According to r2SCAN, a defect pair of O-site F and O-site N ($\mathrm{F_{O}}$–$\mathrm{N_{O}}$) in tetragonal rutile SnO$_2$ (in the q = 0 charge state) has a Bader effective charge of an individual O atom at a distance of 5.4 Å from the defect center of -1.29 e.

At the HSE06 on r2SCAN+rVV10 geometries level, layered hexagonal (held flat) AlN with Sc on 41.7% of the cation sites (clamped to the wurtzite phase's (0001) plane at +1% biaxial strain, one quasi-random Al28Sc20N48 cell) (remark: not checked against measurements) shows a highest occupied level with respect to that of the wurtzite film, using the anions for alignment of 1.16 eV and an energy of the lowest unoccupied state measured from the wurtzite film's, with the anions as the common reference of -0.61 eV.

At the r2SCAN-D4//ωB97X-D3(BJ) level, gaseous MoCl(CO)2⁺ (triplet, cation of: dicarbonylchloromolybdenum) (remark: a ground state's spin is unsure) shows an E$_{el}$(quintet) − E$_{el}$(triplet) of 0.36 eV.

According to r2SCAN, ZnO:H (P6₃mc) with [H] = 8.8×10²⁰ cm⁻³ (2.08% of O sites) (neutral dopant in a 3m configuration, repeated periodically, cell clamped at the dopant-free r2SCAN lattice, SO coupling ignored) (remark: the same calculation in HSE06 missed its lab check; another form is close in energy, and other methods may prefer it) has a c-axis electron conductivity mass of the pristine host under equivalent rigid-band n-type doping of 0.425 m_e and a rigid-band optical mass m*$_{opt}$ perpendicular to c of the undoped crystal at matched electron density of 0.444 m_e.